First-principles data

At the r2SCAN with HSE06 band edges level, Ho at the Ba position in tetragonal Ba3SiO5 (I4/mcm) (site 8h at 0.18 0.68 0, in the growth that favours it most) (remark: further charges may be stable) shows a formation energy for E_F in the middle of the band gap of 0.46 eV.

At the r2SCAN with HSE06 band edges level, P at the Si position in tetragonal MgAl2SiN4 (I-42m) (in the growth that favours it most) shows a formation energy for E_F in the middle of the band gap of -0.79 eV.

At the r2SCAN with HSE06 band edges level, Cr on Te's site in Ge(TeO3)2 (P21/c) (in the growth that favours it most) shows a formation energy for E_F in the middle of the band gap of 3.13 eV.

At the r2SCAN+rVV10 with HSE06 band edges level, As on Ge's site in Sc2GeSe4 (Fd-3m) (in the growth that favours it most) (remark: further charges may be stable) shows a formation energy for E_F in the middle of the band gap of 0.43 eV.